Al-terminated NiAl(100) with O at the transition state for inward diffusion, 1.5 O atoms/nm², between its most stable site up to 2.15 Å deep and that 2.15 to 4.3 Å deep; rev-vdW-DF2; height of O above the clean surface's top atoms: -2.93 Å; distance from O to the nearest Al: 1.74 Å; distance from O to the nearest Ni: 2.00 Å; Bader charge of O: -1.52 e
subsurface O_i beneath Si/Ti-terminated Ti$_{5}$Si$_{3}$(0001), 2.1 O atoms/nm², most stable site 2.15 to 4.3 Å deep; rev-vdW-DF2; height of O above the clean surface's top atoms: -3.85 Å; distance from O to the nearest Ti: 2.15 Å; Bader charge of O: -1.38 e
transition state for diffusion of O into the N-terminated ε-TaN(10-11) surface, the most weakly bound atom of an adsorbed layer of 4.8 O atoms/nm² (4 per cell), with the others left on the surface, between its most stable site on the surface and that up to 2.15 Å deep; rev-vdW-DF2 (remark: the saddle leads to a state with a displaced host atom; the saddle leads to a state with another adatom moved); height of O above the clean surface's top atoms: 0.10 Å; distance from O to the nearest Ta: 1.97 Å; distance from O to the nearest N: 2.34 Å; distance from O to the nearest other O of the layer: 2.79 Å; Bader charge of O: -1.08 e